Calculated properties

When the indium–hydrogen complex (In_Ga–H_i) in beta-gallium oxide (charge +1, at a 6-fold site of Ga, C1 symmetry, local vibrational mode: the 2nd highest of 3, a bend or wag of H across its bond to O) is calculated with PBEsol at r2SCAN's lattice, the harmonic vibrational frequency (80-site supercell, single k-point) is 1247 cm^-1.
We ran LAK ΔSCF on r2SCAN geometries on an O atom (neighbours Ga at 1.86 Å (which has 4 O), Ga at 1.87 Å (4 O), In at 2.12 Å (6 O)) in amorphous oxide with a metal composition of In:Ga:Zn = 2:1:1 (defect-free, melt-quenched sample 2) (remark: not checked against measurements; a learned potential made the glass) and found that its ΔBE(O 1s) relative to the O mean in the defect-free film is 0.40 eV.
When the gas-phase dissociation BCl2(OiPr)⁻ → BCl2⁻ + OiPr is calculated with ωB97M-V//ωB97X-D3(BJ) (remark: not checked against measurements; the ion is at best metastable; a dipole-bound anion wouldn't show in this basis), the fragmentation energy at 0 K is 4.14 eV.
When a Si dangling bond (backed by two Si and one O) near the interface of HfO2/SiO2 on Si(001) (0.6 Å into the Si from interface 1, the upper (001) face of Si against SiO2, total charge 0, reaction: Si-Cl + H2O → Si-OH + HCl) is calculated with r2SCAN + transition-state theory with a kT/h prefactor (remark: one path at one site in one model; the bonds that change differ from those named; not checked against measurements), the common logarithm of the forward rate coefficient in s⁻¹, with zero-point correction, at 125 °C is 8.3, the common logarithm of the forward rate coefficient in s⁻¹, with zero-point correction, at 400 °C is 10.4, the zero-point-corrected log10 of the reverse reaction rate in s⁻¹ at 125 °C is -27.3 and the zero-point-corrected log10 of the reverse reaction rate in s⁻¹ at 400 °C is -10.7.
We ran r2SCAN-D4/SMD//B3LYP-D4 on the aqueous reaction HF + SiF2(SiH3)2 → SiF3(SiH3) + SiH4 (undissociated molecules at 1 mol/L in pure water, no explicit solvent) (remark: checked against only a few measurements; the continuum hydrates HF too weakly) and found that its G(products) − G(reactants) at 25 °C is -154.2 kJ/mol.
We ran transition-state theory on r2SCAN+rVV10 on the reaction Si-H* + SiCl4 → Si-Cl* + SiHCl3 on H-terminated Si(110) (one H per top-layer Si atom) (lateral cell area 1.25 nm², under 10 Pa of gas) (remark: this method missed its lab check on sticking probabilities) and found that its lg(r_net / s⁻¹) per site, competing pathways excluded, T = 150 °C is -20.3, its lg(r_net / s⁻¹) per site, competing pathways excluded, T = 250 °C is -16.4, its lg(r_net / s⁻¹) per site, competing pathways excluded, T = 350 °C is -13.7 and its lg(r_net / s⁻¹) per site, competing pathways excluded, T = 450 °C is -11.7.
When the titanium oxide Ti3O (space group P312, no. 149) (r2SCAN-relaxed structure) is calculated with HSE06 + Boltzmann transport with a constant mean free path (remark: the same calculation in r2SCAN missed its lab check; a component's sign depends on the scattering that is assumed), the normal Hall coefficient at 295 K (low field along a, negative for n-type conduction) is -6.66 ×10⁻¹⁰ m³/C, the ordinary Hall resistivity per unit field ρH/B at 295 K for weak B along c (negative for electron-like conduction) is -3.13 ×10⁻¹⁰ m³/C and the ordinary RH at 295 K (low-field limit, directional average, negative if electron-like) is -5.48 ×10⁻¹⁰ m³/C.
When polar orthorhombic Hf0.5Zr0.5O2 (space group 29) with cation-site La at 6.25% and compensating O vacancies on 1.56% of the O sublattice ((001)-oriented film at +1% biaxial strain, single Hf15Zr15La2O63 special quasirandom structure) is calculated with GGA-PBEsol (remark: not checked against measurements), the lattice constant a is 5.324 angstrom, the unit-cell parameter b is 5.111 angstrom and the c is 5.070 angstrom.
When wurtzite GaN alloyed with Lu at 33.3% of the cation sites ((0001)-oriented film at +1% biaxial strain, single Ga32Lu16N48 special quasirandom structure) is calculated with r2SCAN+rVV10 (remark: not checked against measurements), the piezoelectrically stiffened longitudinal sound velocity along the c axis is 5.67 km s⁻¹.
When the gas-phase reaction B(OiPr)3 → B(OH)(OiPr)2 + propene is calculated with transition-state theory on ωB97M(2)//PBE0-D3(BJ) (remark: not checked against measurements), the log10 of the high-pressure-limit rate constant in s⁻¹ at 200 °C is -15.3, the log10 of the high-pressure-limit rate constant in s⁻¹ at 300 °C is -10.2 and the log10 of the high-pressure-limit rate constant in s⁻¹ at 400 °C is -6.6.
We ran GGA-PBEsol on W-site Pd impurity at the mixed dislocation (b = 1/2⟨111⟩, character angle 71°) in tungsten (space group Im-3m, no. 229) (b = 1/2⟨111⟩, line direction ⟨111⟩, slip plane (110), defect spacing of 8.2 Å along the line) (remark: the same calculation in r2SCAN missed its lab check) and found that its binding energy to the dislocation (positive = attractive) is 1.12 eV.
We ran r2SCAN-D4/SMD//B3LYP-D4 on the Zn(OH)(H2O)2-OSn(OH)3 + OH⁻ reaction in water (Zn-O cleavage, cluster model of In, Ga, Zn or Sn oxide, e.g. IGZO, ITO) (3 more waters included explicitly, 1 mol dm⁻³ etchant, proceeds by hydrolysis) (remark: this method missed its lab check; the change with temperature is unreliable; the metal has fewer neighbors than in many solids, so may react far more easily than its film; the metal may hold too few waters; ωB97M-V's barriers on metals are below measured ones; forms with a further bridge, which can be much lower, were left out) and found that its log₁₀(k_TST/s⁻¹) per bond (80 °C, [etchant] = 1 M) is 4.1.